Calculated properties

According to r2SCAN+rVV10, a surface Ir atom (bonded to 9 Ir, and to C of the adsorbate; 0.1 Å above the adsorbate-free surface's top heavy atom) beside the adsorbed product of the step Cu(acac)2 → Cu(acac)* + acac* on clean Ir(111) surface (adsorbate coverage of 0.98 per nm²) (remark: the product may have lower forms) has a min. Ir-Ir bond distance of 2.70 angstrom, a max. Ir-Ir bond distance of 2.76 angstrom and an Ir–C(ads) bond length of 2.17 angstrom.